{"formula": "Hg2SiS4", "sg": "I-42m", "xc": "r2SCAN+rVV10 shifted to the HSE06 gap", "refractive index perpendicular to the c axis at 589 nm": 2.73, "refractive index n in the crystallographic c direction at λ = 589 nm": 2.68}
{"formula": "Na3ScTe6U2", "sg": "No. 12", "xc": "r2SCAN+rVV10 shifted to the HSE06 gap", "principal refractive index at 589 nm (31° from b)": 1.83, "real part of the refractive index at 589 nm with the electric field 31° off the a axis": 2.20, "index of refraction at 589 nm almost perpendicular to the ab-plane": 2.64}
{"formula": "Ba2CeO4", "sg": "I4/mmm", "xc": "r2SCAN shifted to the HSE06 gap", "refractive index perpendicular to the c axis at 589 nm": 1.98, "refractive index n in the crystallographic c direction at λ = 589 nm": 2.05}
{"formula": "Li2S4SnSr", "sg": "No. 121", "xc": "r2SCAN shifted to the HSE06 gap", "refractive index perpendicular to the c axis at 589 nm": 2.28, "refractive index n in the crystallographic c direction at λ = 589 nm": 2.23}
{"formula": "AgPt2Se4", "sg": "No. 10", "xc": "r2SCAN shifted to the HSE06 gap", "real part of the refractive index at 589 nm with the electric field 54° off the a axis": 4.34, "n(589 nm) at 26° from c": 4.99, "n (E ∥ b, λ = 589 nm)": 4.54}
{"formula": "As3LiZn4", "sg": "No. 166", "xc": "r2SCAN shifted to the HSE06 gap", "refractive index perpendicular to the c axis at 589 nm": 4.60, "refractive index n in the crystallographic c direction at λ = 589 nm": 4.37}
{"formula": "iridium(III) selenide", "sg": "No. 167", "xc": "r2SCAN shifted to the HSE06 gap", "refractive index perpendicular to the c axis at 589 nm": 5.42, "refractive index n in the crystallographic c direction at λ = 589 nm": 5.24}
{"formula": "Cl4Cs2I2V", "sg": "No. 71", "xc": "r2SCAN+U+rVV10 shifted to the HSE06 gap", "refractive index at 589 nm for light polarized along a": 1.74, "n (E ∥ b, λ = 589 nm)": 1.82, "refractive index n in the crystallographic c direction at λ = 589 nm": 1.58}
{"formula": "K3LaTe6Y2", "sg": "No. 12", "xc": "r2SCAN+rVV10 shifted to the HSE06 gap", "refractive index at 589 nm normal to the ab plane": 2.55, "n (E ∥ b, λ = 589 nm)": 2.82, "refractive index at 589 nm for light polarized along a": 2.82}
{"formula": "C10H13BrN2O4", "sg": "P21", "xc": "r2SCAN+rVV10 shifted to the HSE06 gap", "real part of the refractive index at 589 nm with the electric field 32° off the a axis": 1.67, "n (E ∥ b, λ = 589 nm)": 1.72, "n(589 nm) at 25° from c": 1.94}
{"formula": "KCaGeCl5", "sg": "C2/c", "xc": "r2SCAN+rVV10 shifted to the HSE06 gap", "n(589 nm) at 17° from c": 1.78, "n (E ∥ b, λ = 589 nm)": 1.79, "real part of the refractive index at 589 nm with the electric field 41° off the a axis": 1.86}
{"formula": "Li3PmTb2Se6", "sg": "C2/m", "xc": "r2SCAN shifted to the HSE06 gap", "refractive index at 589 nm normal to the ab plane": 2.56, "refractive index at 589 nm for light polarized along a": 2.71, "n (E ∥ b, λ = 589 nm)": 2.71}
{"formula": "C18H24CuN6O10", "sg": "No. 2", "xc": "r2SCAN+rVV10 shifted to the HSE06 gap", "real part of the refractive index at 589 nm with the electric field 28° off the a axis": 1.50, "n(589 nm) at 31° from c": 1.78, "principal refractive index at 589 nm (39° from b)": 1.91}
{"formula": "GaSe2", "sg": "P-1", "xc": "r2SCAN+rVV10 shifted to the HSE06 gap", "real part of the refractive index at 589 nm with the electric field 22° off the a axis": 2.57, "index of refraction at 589 nm almost perpendicular to the ab-plane": 2.77, "principal refractive index at 589 nm (20° from b)": 3.03}
{"formula": "C8H7N3O3S", "sg": "No. 2", "xc": "r2SCAN+rVV10 shifted to the HSE06 gap", "real part of the refractive index at 589 nm with the electric field 28° off the a axis": 1.64, "n(589 nm) at 21° from c": 1.84, "principal refractive index at 589 nm (20° from b)": 2.00}
{"formula": "Sr3Bi2Te2S4", "sg": "R-3m", "xc": "r2SCAN+rVV10 shifted to the HSE06 gap", "refractive index perpendicular to the c axis at 589 nm": 3.83, "refractive index n in the crystallographic c direction at λ = 589 nm": 3.36}
{"formula": "scandium(III) telluride", "sg": "No. 163", "xc": "r2SCAN shifted to the HSE06 gap+SOC", "refractive index perpendicular to the c axis at 589 nm": 4.09, "refractive index n in the crystallographic c direction at λ = 589 nm": 3.21}
{"formula": "C24H24N2O12", "sg": "No. 2", "xc": "r2SCAN+rVV10 shifted to the HSE06 gap", "real part of the refractive index at 589 nm with the electric field 37° off the a axis": 1.90, "principal refractive index at 589 nm (48° from b)": 2.09, "principal refractive index at 589 nm (42° from b)": 2.79}
{"formula": "F5OPbV", "sg": "No. 57", "xc": "r2SCAN shifted to the HSE06 gap", "refractive index at 589 nm for light polarized along a": 1.88, "n (E ∥ b, λ = 589 nm)": 1.86, "refractive index n in the crystallographic c direction at λ = 589 nm": 1.83}
{"formula": "Cd2UF8", "sg": "I-42m", "xc": "r2SCAN+U shifted to the HSE06 gap", "refractive index perpendicular to the c axis at 589 nm": 1.58, "refractive index n in the crystallographic c direction at λ = 589 nm": 1.59}
{"formula": "C6H5BrN2O", "sg": "No. 14", "xc": "r2SCAN+rVV10 shifted to the HSE06 gap", "n(589 nm) at 44° from c": 1.56, "n (E ∥ b, λ = 589 nm)": 1.92, "real part of the refractive index at 589 nm with the electric field 36° off the a axis": 2.03}
{"formula": "Br8Mg3Tl2", "sg": "No. 12", "xc": "r2SCAN+rVV10 shifted to the HSE06 gap", "n (E ∥ b, λ = 589 nm)": 1.92, "refractive index n in the crystallographic c direction at λ = 589 nm": 1.93, "RI (589 nm, ⊥ bc plane)": 2.01}
{"formula": "Na2Tl2PtO6", "sg": "C2/m", "xc": "r2SCAN shifted to the HSE06 gap", "refractive index at 589 nm normal to the ab plane": 2.09, "refractive index at 589 nm for light polarized along a": 2.52, "n (E ∥ b, λ = 589 nm)": 2.56}
{"formula": "Hf2N2O", "sg": "No. 1", "xc": "r2SCAN shifted to the HSE06 gap", "real part of the refractive index at 589 nm with the electric field 38° off the a axis": 2.56, "n(589 nm) at 21° from c": 2.58, "principal refractive index at 589 nm (34° from b)": 2.60}
{"formula": "Au2O3", "sg": "Fdd2", "xc": "r2SCAN shifted to the HSE06 gap", "refractive index at 589 nm for light polarized along a": 3.07, "n (E ∥ b, λ = 589 nm)": 2.89, "refractive index n in the crystallographic c direction at λ = 589 nm": 2.58}
{"formula": "Ni2O6WZn", "sg": "No. 146", "xc": "r2SCAN+U shifted to the HSE06 gap", "refractive index perpendicular to the c axis at 589 nm": 2.32, "refractive index n in the crystallographic c direction at λ = 589 nm": 2.24}
{"formula": "CsAcNb2O7", "sg": "P4/mmm", "xc": "r2SCAN shifted to the HSE06 gap", "refractive index perpendicular to the c axis at 589 nm": 2.06, "refractive index n in the crystallographic c direction at λ = 589 nm": 2.09}
{"formula": "BrCl6K2U", "sg": "No. 1", "xc": "r2SCAN+U shifted to the HSE06 gap", "n(589 nm) at 52° from c": 1.54, "real part of the refractive index at 589 nm with the electric field 33° off the a axis": 1.68, "n(589 nm) at 39° from c": 2.11}
{"formula": "Ba3B6O11(OH)2", "sg": "Pc", "xc": "r2SCAN shifted to the HSE06 gap", "n(589 nm) at 45° from c": 1.67, "n (E ∥ b, λ = 589 nm)": 1.68, "real part of the refractive index at 589 nm with the electric field 45° off the a axis": 1.68}
{"formula": "Cs2HfS4Zn", "sg": "No. 70", "xc": "r2SCAN+rVV10 shifted to the HSE06 gap", "refractive index at 589 nm for light polarized along a": 2.15, "n (E ∥ b, λ = 589 nm)": 2.05, "refractive index n in the crystallographic c direction at λ = 589 nm": 2.03}
{"formula": "ordered BeTe0.6Se0.4", "sg": "No. 119", "xc": "r2SCAN shifted to the HSE06 gap", "refractive index perpendicular to the c axis at 589 nm": 2.65, "refractive index n in the crystallographic c direction at λ = 589 nm": 2.66}
{"formula": "CeK2LaS4", "sg": "No. 10", "xc": "r2SCAN+rVV10 shifted to the HSE06 gap", "refractive index at 589 nm normal to the ab plane": 1.97, "n (E ∥ b, λ = 589 nm)": 2.08, "refractive index at 589 nm for light polarized along a": 2.08}